Computed values

Task: estimate the HISS result for interstitial O near the SiO₂/Si(111) interface (0.5 Å into the Si from interface 2, bonded to 2 Si at charge 0) (remark: one site in one model; shallow levels aren't counted).
Answer: single stable charge state over the full range of EF in the Si gap 0.00 e

Task: estimate the TASK result for an O vacancy near the interface of HfSiO4 on Si(001) (0.4 Å into the amorphous HfSiO4 from interface 1, the upper (001) face of Si against HfSiO4) (remark: one site in one model; shallow levels aren't counted).
Answer: single stable charge state over the full range of EF in the Si gap 0.00 e